Simulation summary

Crystal	Symmetry	System	Theory	Remark	Result
InAlGa2O6	R3	(0001) biaxial strain, ε∥ = -3%, ε⊥ = 0	PET-OMat-S (machine-learned potential)	-	E_strained − E_unstrained 31.10 meV atom⁻¹; mean in-plane stress σ∥ (positive = tensile) -17.02 GPa
GaScY6N8	P2/m	(001) plane strained biaxially by -2.4%	PET-OMAD-S (machine-learned potential)	-	E_strained − E_unstrained 18.36 meV atom⁻¹; mean in-plane stress σ∥ (positive = tensile) -9.543 GPa
Al5CuW2	P4/mmm	(110) plane strained biaxially by -0.8%	DFT-PBE	doubtful: the result may have an error that comes from the set-up or the analysis	E_strained − E_unstrained 2.670 meV atom⁻¹
CuNiHf2	Amm2	(010) plane strained biaxially by -0.8%	PET-OMat-S (machine-learned potential)	-	E_strained − E_unstrained 1.055 meV atom⁻¹; mean in-plane stress σ∥ (positive = tensile) -1.335 GPa
SnSi9	I-4m2	-0.5% uniaxial strain along [001]	DFT-PBEsol	-	E_strained − E_unstrained 0.181 meV atom⁻¹; uniaxial tensile stress (negative in compression) -0.535 GPa
Pb2STe	C2/m	-3% uniaxial deformation along [001]	DFT-PBEsol	-	E_strained − E_unstrained 4.446 meV atom⁻¹; uniaxial tensile stress (negative in compression) -1.568 GPa
Cd2SSe	P3m1	+0.75% biaxial strain in the (11-20) plane	MACE-MPA-0+D3(BJ) (machine-learned potential)	-	E_strained − E_unstrained 0.610 meV atom⁻¹; mean in-plane stress σ∥ (positive = tensile) 0.488 GPa
SnTi3O8	C2/m	(001) plane strained biaxially by -1.2%	rigid-ion Morse (force field)	-	E_strained − E_unstrained 3.866 meV atom⁻¹; mean in-plane stress σ∥ (positive = tensile) -4.821 GPa
Cd2Mg3O5	I4/mmm	(100) plane strained biaxially by +2.4%	vdW-DF-cx	-	E_strained − E_unstrained 11.28 meV atom⁻¹; mean in-plane stress σ∥ (positive = tensile) 6.399 GPa
SmS	Fm-3m	-1% uniaxial deformation along [110]	PET-OMat-S (machine-learned potential)	-	E_strained − E_unstrained 0.192 meV atom⁻¹; uniaxial tensile stress (negative in compression) -0.270 GPa
Ga3In2Sb5	Imm2	-3.6% uniaxial deformation along [100]	PET-MAD-S 1.6 (machine-learned potential)	-	E_strained − E_unstrained 8.387 meV atom⁻¹; uniaxial tensile stress (negative in compression) -2.426 GPa
Bi2ZnSr2	Ibam	+2.4% uniaxial deformation along [001]	DFT-r2SCAN	-	E_strained − E_unstrained 2.947 meV atom⁻¹; uniaxial tensile stress (negative in compression) 1.184 GPa